* thermal ALD of Mo on Mo(110) from MoCl4, then CH3CH2OH, doses: 10 Pa for 2 s then 100 Pa for 10 s, with 5 s purges: a mean-field microkinetic model on rev-vdW-DF2 (worse than guessing on published processes) (remark: this model missed its lab check; no growth of Mo; that may be false, as this functional puts deposition too far uphill) net Mo loading per cycle at T = 100 °C 0.00 atoms/nm², net Mo loading per cycle at T = 200 °C 0.00 atoms/nm², net Mo loading per cycle at T = 300 °C 0.00 atoms/nm²
* thermal ALD of MoSi2 on Si-terminated tetragonal MoSi2(112) from MoO2Br2, then SiH3CH3, doses: 10 Pa for 2 s then 100 Pa for 10 s, with 5 s purges: a mean-field microkinetic model on r2SCAN+rVV10//rev-vdW-DF2 (worse than guessing on published processes) (remark: this model missed its lab check; some by-products' volatility is assumed; saturation is unsure, as dense layers rebuild the surface; no growth of MoSi2, with solid SiO2 favoured; that may be false, as this functional puts deposition too far uphill) net Mo loading per cycle at T = 100 °C 0.00 atoms/nm², net Si loading per cycle at T = 100 °C 0.00 atoms/nm², net Mo loading per cycle at T = 200 °C 0.00 atoms/nm², net Si loading per cycle at T = 200 °C 0.00 atoms/nm², net Mo loading per cycle at T = 300 °C 0.00 atoms/nm², net Si loading per cycle at T = 300 °C 0.00 atoms/nm²